Computed values

HSE06+D3 predicts that Sc2CF2 (R-3m, rhombohedral) (+2.25% biaxial strain in (0001), no Poisson relaxation) has an average distance from each atom to its closest neighbor of 2.237 angstrom, a d_min(C–first shell) of 2.294 angstrom and a maximum distance from C to its first-shell neighbors of 2.294 angstrom. DFT-HSE06 gives ordered Cd0.25Zn0.75Se (P-4m2, tetragonal) (+1.5% biaxial strain in (110), no Poisson relaxation) an average distance from each atom to its closest neighbor of 2.522 angstrom, a d_min(Se–first shell) of 2.501 angstrom and a maximum distance from Se to its first-shell neighbors of 2.660 angstrom. DFT-r2SCAN gives titanium monosulfide (TiS) (P-6m2, hexagonal) ([1-100], [0001] shear strain component = +2.25%) an average distance from each atom to its closest neighbor of 2.450 angstrom, a d_min(S–first shell) of 2.450 angstrom and a maximum distance from S to its first-shell neighbors of 2.505 angstrom. DFT-HSE06 predicts that ordered Cs0.5Rb1.5Se (P-4m2, tetragonal) (cell parameters taken from CsRb3S2) has an average distance from each atom to its closest neighbor of 3.405 angstrom and an average distance from the Se site to its 8 nearest neighbors of 3.416 angstrom. DFT-r2SCAN predicts that InYF4 (C2/c, monoclinic) (cell parameters taken from ScInF4) has an average distance from each atom to its closest neighbor of 2.200 angstrom and an average distance from the Y site to its 6 nearest neighbors of 2.159 angstrom. r2SCAN+D3(BJ) gives TiSTe (P-6m2, hexagonal) (cell parameters taken from MoSTe) an average distance from each atom to its closest neighbor of 2.596 angstrom and an average distance from the Ti site to its 6 nearest neighbors of 2.596 angstrom. DFT-r2SCAN predicts that Zr3ScC (Pm-3m, cubic) (cell parameters taken from ScZr3O) has an average distance from each atom to its closest neighbor of 2.464 angstrom and an average distance from the C site to its 6 nearest neighbors of 2.275 angstrom. DFT-r2SCAN predicts that PbLi2GeS4 (I-42m, tetragonal) (uniaxial ε_[001] = +2.4%, ε_⊥ = 0) has an average distance from each atom to its closest neighbor of 2.390 angstrom, a d_min(Pb–first shell) of 3.075 angstrom and a maximum distance from Pb to its first-shell neighbors of 3.297 angstrom. DFT-r2SCAN predicts that Pt4Rh3Ru (P4/mmm, tetragonal) (cell parameters taken from RuRh3Al4) has an average distance from each atom to its closest neighbor of 2.577 angstrom and a mean distance between the Pt site and its first-shell neighbors of 2.688 angstrom. DFT-r2SCAN gives InRhNiHf (F-43m, cubic) (cell parameters taken from HfRuRhIn) an average distance from each atom to its closest neighbor of 2.779 angstrom and an average distance from the Ni site to its 8 nearest neighbors of 2.779 angstrom. DFT-r2SCAN predicts that W4Zn3CdO16 (P2, monoclinic) (+2% biaxial strain in (100), no Poisson relaxation) has an average distance from each atom to its closest neighbor of 1.883 angstrom and a d_min(O–first shell) of 1.783 angstrom. DFT-PBEsol predicts that In2Fe (Fmmm, orthorhombic) (cell parameters taken from FeSn2) has an average distance from each atom to its closest neighbor of 2.682 angstrom and an average distance from the In site to its 15 nearest neighbors of 3.151 angstrom. DFT-r2SCAN gives SnRb2BrI3 (Immm, orthorhombic) (cell parameters taken from Cs2SnBrI3) an average distance from each atom to its closest neighbor of 3.281 angstrom and an average distance from the Rb site to its 9 nearest neighbors of 4.109 angstrom. r2SCAN+rVV10 gives ZrGeS3Te (P3m1, trigonal) (cell parameters taken from ZrSnS3Te) an average distance from each atom to its closest neighbor of 2.592 angstrom and an average distance from the Ge site to its 6 nearest neighbors of 2.523 angstrom. DFT-r2SCAN predicts that ZnPd3 (Pm-3m, cubic) (+1.5% biaxial strain in (001), no Poisson relaxation) has an average distance from each atom to its closest neighbor of 2.758 angstrom, a d_min(Zn–first shell) of 2.758 angstrom and a maximum distance from Zn to its first-shell neighbors of 2.779 angstrom. DFT-r2SCAN gives chromium diboride (CrB2) (R-3m, rhombohedral) (cell parameters taken from MoB2) an average distance from each atom to its closest neighbor of 1.932 angstrom and an average distance from the Cr site to its 10 nearest neighbors of 2.337 angstrom. DFT-r2SCAN predicts that Pb2Ge3 (R-3m, rhombohedral) (cell parameters taken from Sn2Ge3) has an average distance from each atom to its closest neighbor of 2.546 angstrom and an average distance from the Pb site to its 4 nearest neighbors of 2.778 angstrom. DFT-HSE06 predicts that rubidium tetrafluorozincate (Rb2ZnF4) (I4/mmm, tetragonal) (cell parameters taken from Rb2CdF4) has an average distance from each atom to its closest neighbor of 2.310 angstrom and an average distance from the Zn site to its 6 nearest neighbors of 2.132 angstrom. DFT-PBEsol gives ScYCTe (P-6m2, hexagonal) (cell parameters taken from YScCSe) an average distance from each atom to its closest neighbor of 2.502 angstrom and an average distance from the Te site to its 6 nearest neighbors of 2.873 angstrom. DFT-r2SCAN predicts that SrPdO3 (C2/m) (+2% biaxial strain in the (010) plane, other dimensions held) has an average distance from each atom to its closest neighbor of 2.128 angstrom, a d_min(Pd–first shell) of 2.003 angstrom and a maximum distance from Pd to its first-shell neighbors of 2.039 angstrom. DFT-r2SCAN gives GaY (Cmcm, orthorhombic) (cell parameters taken from YSi) an average distance from each atom to its closest neighbor of 2.733 angstrom and an average distance from the Ga site to its 2 nearest neighbors of 2.513 angstrom. DFT-HSE06 gives Ca2SrNAs (P4/mmm, tetragonal) (cell parameters taken from SrCa2NSb) an average distance from each atom to its closest neighbor of 2.674 angstrom and an average distance from the As site to its 12 nearest neighbors of 3.519 angstrom. DFT-HSE06 predicts that Lu4Sr3O9 (R32, rhombohedral) (cell parameters taken from Ba3Lu4O9) has an average distance from each atom to its closest neighbor of 2.273 angstrom and a mean distance between the Sr site and its first-shell neighbors of 2.607 angstrom. DFT-r2SCAN gives CsScGeBr6 (P312) (+1.5% shear strain between [11-20] and [0001]) an average distance from each atom to its closest neighbor of 2.782 angstrom, a d_min(Br–first shell) of 2.660 angstrom and a maximum distance from Br to its first-shell neighbors of 2.799 angstrom. DFT-r2SCAN predicts that BaRbAs (F-43m, cubic) (cell parameters taken from RbBaP) has an average distance from each atom to its closest neighbor of 3.371 angstrom and an average distance from the As site to its 8 nearest neighbors of 3.371 angstrom. DFT-r2SCAN predicts that CdMgK2P2 (P-4m2, tetragonal) (cell parameters taken from K2MgCdAs2) has an average distance from each atom to its closest neighbor of 2.958 angstrom and an average distance from the P site to its 4 nearest neighbors of 2.708 angstrom. DFT-r2SCAN gives LaPO3 (R3m) (on the lattice of LaAsO3) an average distance from each atom to its closest neighbor of 1.785 angstrom and an average distance from the P site to its 3 nearest neighbors of 1.636 angstrom. DFT-r2SCAN predicts that MoV2O8 (Cmm2, orthorhombic) (+2% biaxial strain in (001), no Poisson relaxation) has an average distance from each atom to its closest neighbor of 1.733 angstrom and a maximum distance from V to its first-shell neighbors of 2.027 angstrom. DFT-PBEsol predicts that W3Ta2CN4 (P-6m2, hexagonal) (cell parameters taken from Ta2Nb3CN4) has an average distance from each atom to its closest neighbor of 2.198 angstrom and an average distance from the W site to its 6 nearest neighbors of 2.195 angstrom. DFT-HSE06 gives MoVF6 (R-3, rhombohedral) (uniaxial ε_[11-20] = +2.25%, ε_⊥ = 0) an average distance from each atom to its closest neighbor of 1.954 angstrom, a d_min(F–first shell) of 1.936 angstrom and a maximum distance from F to its first-shell neighbors of 2.052 angstrom. DFT-r2SCAN gives BaPtSb2 (P2/m) (on the lattice of BaPtAs2) an average distance from each atom to its closest neighbor of 2.704 angstrom and an average distance from the Sb site to its 3 nearest neighbors of 2.675 angstrom. DFT-HSE06 gives Bi2Sr2O7 (Imma, orthorhombic) (uniaxial ε_[001] = -2.4%, ε_⊥ = 0) an average distance from each atom to its closest neighbor of 2.123 angstrom, a d_min(O–first shell) of 2.018 angstrom and a maximum distance from O to its first-shell neighbors of 2.124 angstrom.